Computed values

Formula & Space group & System & Method & Remark & Result \\
\hline
argutite (GeO2) & - & Hf-on-Ge substitution & r²SCAN & - & nearest-neighbour Hf–O distance, charge state 0 2.02 Å; off-center distance of the Hf dopant, charge state 0 0.01 Å \\
ferroelectric LiNbO3 & R3c & Hf on Li's site & HSE06 & this charge state isn't settled & nearest-neighbour Hf–O distance, charge state +3 2.04 Å; off-center distance of the Hf dopant, charge state +3 0.03 Å; nearest-neighbour Hf–O distance, charge state +2 2.02 Å; off-center distance of the Hf dopant, charge state +2 0.02 Å \\
α-Ga2O3 & R-3c & Hf on Ga's site & HSE06 & - & nearest-neighbour Hf–O distance, charge state +1 1.99 Å; off-center distance of the Hf dopant, charge state +1 0.04 Å \\
cuprite (Cu2O) & - & Hf-on-Cu substitution & r²SCAN & - & nearest-neighbour Hf–O distance, charge state +3 1.97 Å; off-center distance of the Hf dopant, charge state +3 1.28 Å; nearest-neighbour Hf–O distance, charge state +1 1.98 Å; off-center distance of the Hf dopant, charge state +1 1.65 Å \\